Computed values

α-cristobalite SiO2(101) with 4.9 single silanols per nm², band of the bend of OH bonded to Si (mixed with the Si-O stretch of OH bonded to Si; motion of the slab's own bonds; the 2nd highest in wavenumber of 3 such; one mode per cell) at the reacting site before the step Hf-O-H* + TiCl4 → Hf-O-TiCl3* + HCl (earlier: HfCl4 binds at O-H and loses Cl as HCl, then H2O replaces the grafted group's Cl with OH, releasing HCl (three times)), 1.6 nm² cell by PBEsol (remark: not checked against measurements) → infrared intensity per cell for polarization perpendicular to the surface 5.5 km/mol